Calculated properties

compound	space group	method	result	lab value
Rb$_2$KFeF$_5$	Fmmm, No. 69	r2SCAN+U	density 3.66 g/cm³	-
UReB4	Cmmm	r²SCAN	density 12.55 g/cm³; energy above competing phases -14 meV/atom; states at Fermi level 0.33 per eV per atom	-
Ca2Mn3O8	R-3m	r²SCAN	density 4.12 g/cm³; energy above competing phases 38 meV/atom; cohesive energy 5.30 eV/atom	-
BaHfTe$_3$	P6$_3$/mmc, No. 194	r²SCAN	density 6.61 g/cm³; cohesive energy 4.41 eV/atom; states at Fermi level 0.177 per eV per atom	-
iron monoaluminide	P6/mmm, No. 191	r²SCAN	density 4.61 g/cm³; cohesive energy 4.26 eV/atom; states at Fermi level 0.20 per eV per atom	FeAl (Pm-3m): density 5.6 g/cm³
EuGaSn	P6$_3$/mmc, No. 194	r²SCAN	density 7.07 g/cm³; energy above competing phases -37 meV/atom; cohesive energy 3.43 eV/atom; states at Fermi level 0.23 per eV per atom	-
strontium thorate	R3c, No. 161	r²SCAN	density 7.04 g/cm³; energy above competing phases 83 meV/atom; cohesive energy 6.88 eV/atom	SrThO3 (perovskite): density 7.068 g/cm³ (from unit-cell volume)
Lu$_2$YPt$_2$	C2/m, No. 12	r²SCAN	density 11.82 g/cm³; energy above competing phases 56 meV/atom; cohesive energy 5.96 eV/atom; states at Fermi level 0.76 per eV per atom	-
SrCd2TeO6	Pc	r2SCAN+rVV10	density 6.83 g/cm³; energy above competing phases 20 meV/atom; cohesive energy 4.21 eV/atom	-
TlCu$_2$TiF$_9$	Cmm2, No. 35	r²SCAN	density 4.76 g/cm³; energy above competing phases 58 meV/atom; cohesive energy 4.26 eV/atom	-
KGaRu$_2$O$_6$	C2/m, No. 12	r2SCAN+rVV10	density 4.67 g/cm³; cohesive energy 4.92 eV/atom; states at Fermi level 0.16 per eV per atom	-
TlScF$_4$	C2/c, No. 15	r2SCAN+rVV10	density 5.71 g/cm³; energy above competing phases 3 meV/atom; cohesive energy 5.21 eV/atom	-